[PET-OMAD-S (machine-learned potential)] SrSiAs2 in I-42d: bulk modulus K = 45 GPa
[MACE-MPA-0 (machine-learned potential)] Sr4Ir2O9 in P-3m1: bulk modulus K = 90 GPa
[SevenNet-l3i5+D3(BJ) (machine-learned potential)] Sc4GeO8 in C2/m: bulk modulus K = 124 GPa
[PET-OMat-S (machine-learned potential)] Zr2GaC in R3m: bulk modulus K = 114 GPa
[GGA-PBEsol] Al4PAsSb2 in Cm: bulk modulus K = 65 GPa
[GGA-PBEsol] CdSn3Se4 in R-3m: bulk modulus K = 60 GPa
[HSE] Pd2AgAuZn in Cmcm: bulk modulus K = 133 GPa
[SevenNet-l3i5 (machine-learned potential)] Ni2AgSi in P4/mmm: bulk modulus K = 100 GPa
[rVV10] Zr2NbSe6 in C2/m: bulk modulus K = 36 GPa
[PET-MAD-S 1.6 (machine-learned potential)] VW3Rh8 in C2/m: bulk modulus K = 224 GPa
[DFT-LDA] silver(II) sulfate in I-4: bulk modulus K = 34 GPa
[LC-ωPBE] CuAsO4 in C2/c: bulk modulus K = 36 GPa
[PET-OMat-S (machine-learned potential)] CaIrCoSi2 in I-4m2: bulk modulus K = 127 GPa
[GGA-PBEsol] NiPt3Si8 in Pm-3m: bulk modulus K = 155 GPa
[HSE] Li6AgPdGa4Al6 in P-62m: bulk modulus K = 65 GPa
[MACE-MPA-0 (machine-learned potential)] Mo2Pd10CuAg3 in Amm2: bulk modulus K = 154 GPa
[PET-OMat-S (machine-learned potential)] Li3AcAs2 in C2/m: bulk modulus K = 48 GPa
[PET-OMat-S (machine-learned potential)] CoPt3Al4 in R3: bulk modulus K = 175 GPa
[GGA-PBEsol] Rb4Na2BiAs in C2/m: bulk modulus K = 13 GPa
[GGA-PBEsol] ZrMnZn2Cu2 in Imm2: bulk modulus K = 135 GPa
[PET-OMat-S (machine-learned potential)] Zn5Cd3Hg2Se2Te8 in Pm: bulk modulus K = 39 GPa
[GGA-PBEsol] Ag6ZnSn2 in Immm: bulk modulus K = 89 GPa
[PET-OMat-S (machine-learned potential)] VPd2Au2 in I4/mmm: bulk modulus K = 147 GPa
[SevenNet-0 (machine-learned potential)] ZnGeWO6 in P-31c: bulk modulus K = 186 GPa